{"compound": "cubic CuI(110)/CuInO₂(01-12) heterojunction", "method": "r2SCAN+rVV10 with HSE06 band edges", "VBM of CuI relative to CuInO₂ [eV]": 0.576, "CBM of CuI relative to CuInO₂ [eV]": 1.45}
{"compound": "YScO₃(100)/GaP(110) heterojunction", "method": "r2SCAN+rVV10 with HSE06 band edges", "VBM of YScO₃ relative to GaP [eV]": -2.76, "CBM of YScO₃ relative to GaP [eV]": 1.33}
{"compound": "CaI₂(0001)/Si(111) heterojunction", "method": "r2SCAN+rVV10 with HSE06 band edges", "VBM of CaI₂ relative to Si [eV]": -1.82, "CBM of CaI₂ relative to Si [eV]": 1.34}
{"compound": "NaBr(100)/Sr₄As₂O(001) heterojunction", "method": "r2SCAN+rVV10 with HSE06 band edges", "VBM of NaBr relative to Sr₄As₂O [eV]": -3.03, "CBM of NaBr relative to Sr₄As₂O [eV]": 0.556}
{"compound": "PbZrO₃(001)/monoclinic Ga₂O₃(100) heterojunction", "method": "r2SCAN+rVV10 with HSE06 band edges", "VBM of PbZrO₃ relative to Ga₂O₃ [eV]": 1.26, "CBM of PbZrO₃ relative to Ga₂O₃ [eV]": 0.628}
{"compound": "NaBr(100)/LaP(100) heterojunction", "method": "r2SCAN+rVV10 with HSE06 band edges", "VBM of NaBr relative to LaP [eV]": -3.26, "CBM of NaBr relative to LaP [eV]": 2.00}
{"compound": "Fm-3m LiBr(110) on Immm Rb2PtS2(013)", "method": "r2SCAN+rVV10 with HSE06 band edges", "VBM of LiBr relative to Rb₂PtS₂ [eV]": -2.40, "CBM of LiBr relative to Rb₂PtS₂ [eV]": 1.32}
{"compound": "F-43m ZnSe(110) on P42/mnm CoF2(100)", "method": "r2SCAN+rVV10 with HSE06 band edges", "VBM of ZnSe relative to CoF₂ [eV]": 1.64, "CBM of ZnSe relative to CoF₂ [eV]": -0.984}
{"compound": "LiCl(100)/Y₂O₃(110) heterojunction", "method": "r2SCAN+rVV10 with HSE06 band edges", "VBM of LiCl relative to Y₂O₃ [eV]": -1.01, "CBM of LiCl relative to Y₂O₃ [eV]": 1.21}
{"compound": "RbCl(100)/Na₄OI₂(001) heterojunction", "method": "r2SCAN+rVV10 with HSE06 band edges", "VBM of RbCl relative to Na₄OI₂ [eV]": -2.42, "CBM of RbCl relative to Na₄OI₂ [eV]": 0.144}
{"compound": "ZnTiO₃(10-14)/MgWO₄(110) heterojunction", "method": "r2SCAN+rVV10 with HSE06 band edges", "VBM of ZnTiO₃ relative to MgWO₄ [eV]": 0.783, "CBM of ZnTiO₃ relative to MgWO₄ [eV]": 0.730}
{"compound": "trigonal SiO₂(10-10)/cubic HfO₂(110) heterojunction", "method": "r2SCAN+rVV10 with HSE06 band edges", "VBM of SiO₂ relative to HfO₂ [eV]": -0.0315, "CBM of SiO₂ relative to HfO₂ [eV]": 2.40}
{"compound": "NaF(100)/ErNiSb(110) heterojunction, coincidence cell 2", "method": "r2SCAN+rVV10 with HSE06 band edges", "remark": "4f levels left out", "VBM of NaF relative to ErNiSb [eV]": -6.85, "CBM of NaF relative to ErNiSb [eV]": 1.58}
{"compound": "tetragonal ZrO₂(101)/CaMg₂As₂(0001) heterojunction", "method": "r2SCAN+rVV10 with HSE06 band edges", "VBM of ZrO₂ relative to CaMg₂As₂ [eV]": -3.73, "CBM of ZrO₂ relative to CaMg₂As₂ [eV]": 0.121}
{"compound": "SrS(100)/NbRuSb(100) heterojunction", "method": "r2SCAN+rVV10 with HSE06 band edges", "VBM of SrS relative to NbRuSb [eV]": -2.57, "CBM of SrS relative to NbRuSb [eV]": -0.145}
{"compound": "KCl(110)/BaSiN₂(010) heterojunction", "method": "r2SCAN+rVV10 with HSE06 band edges", "VBM of KCl relative to BaSiN₂ [eV]": -4.15, "CBM of KCl relative to BaSiN₂ [eV]": -1.69}
{"compound": "GaAs(100)/BaWO₄(001) heterojunction", "method": "r2SCAN+rVV10 with HSE06 band edges", "VBM of GaAs relative to BaWO₄ [eV]": 4.71, "CBM of GaAs relative to BaWO₄ [eV]": -0.199}
{"compound": "GaSb(110)/SiGe(110) heterojunction", "method": "r2SCAN+rVV10 with HSE06 band edges", "VBM of GaSb relative to SiGe [eV]": -0.0372, "CBM of GaSb relative to SiGe [eV]": -0.431}
{"compound": "AlN(0001)A/BP(111)B heterojunction, coincidence cell 2", "method": "r2SCAN+rVV10 with HSE06 band edges", "VBM of AlN relative to BP [eV]": -2.32, "CBM of AlN relative to BP [eV]": 1.38}
{"compound": "HfSe₂(0001)/Al₂TiO₅(011) heterojunction", "method": "r2SCAN+rVV10 with HSE06 band edges", "VBM of HfSe₂ relative to Al₂TiO₅ [eV]": 1.35, "CBM of HfSe₂ relative to Al₂TiO₅ [eV]": -2.37}
{"compound": "TiS₂(0001)/Rb₂TeCl₆(111) heterojunction", "method": "r2SCAN+rVV10 with HSE06 band edges", "VBM of TiS₂ relative to Rb₂TeCl₆ [eV]": 0.342, "CBM of TiS₂ relative to Rb₂TeCl₆ [eV]": -2.12}
{"compound": "CdTe(110)/AgI(110) heterojunction", "method": "r2SCAN+rVV10 with HSE06 band edges", "VBM of CdTe relative to AgI [eV]": 0.330, "CBM of CdTe relative to AgI [eV]": -0.655}
{"compound": "PbF₂(111)/Cs₂TeCl₆(111) heterojunction", "method": "r2SCAN+rVV10 with HSE06 band edges", "VBM of PbF₂ relative to Cs₂TeCl₆ [eV]": -0.673, "CBM of PbF₂ relative to Cs₂TeCl₆ [eV]": 1.57}
{"compound": "monoclinic BiVO₄(010)/TlF(100) heterojunction, coincidence cell 2", "method": "r2SCAN+rVV10 with HSE06 band edges", "VBM of BiVO₄ relative to TlF [eV]": -1.27, "CBM of BiVO₄ relative to TlF [eV]": -1.62}